Simulation summary

Within r²SCAN+rVV10, Ba4CaS5 (space group R-3m) is found to have an effective hole mass parallel to the ab plane of 1.6 mₑ and a hole effective mass along the c axis of 1.8 mₑ.

Within r²SCAN, NaAuO₂ (sodium aurate) (space group Cmcm) is found to have a hole effective mass along the c axis of 1.3 mₑ, a hole eff. mass (a direction) of 3.0 mₑ and a hole effective mass along [010] of 4.5 mₑ.